Calculated properties

the (305)[010] symmetric tilt grain boundary in C11b WSi2 was studied in r2SCAN + Landauer transport (remark: this method missed its lab check on pure metals' clean boundaries; a lower structure may exist; sensitive to the cell, as the crystal has few channels; may not be converged), where its area-specific resistance equals 12.2 fΩ m², its electron reflection coefficient R (mean) equals 65.1 % and its specific Landauer conductance (per unit area) equals 0.05335 ×10¹⁵ S/m².
Within LAK + Landauer transport, the bcc Mo(001)/Mo(001) interface with 6.7 × 10¹⁴ C atoms/cm² between the two sides (stacking from bottom to top, close-packed rows parallel) (remark: the same calculation in r2SCAN missed its lab check on sharp joins of pure metals; an idealized interface) is found to have an area-specific resistance of 1.01 fΩ m², an electron reflection coefficient R (mean) of 54.9 % and a specific Landauer conductance (per unit area) of 0.5447 ×10¹⁵ S/m².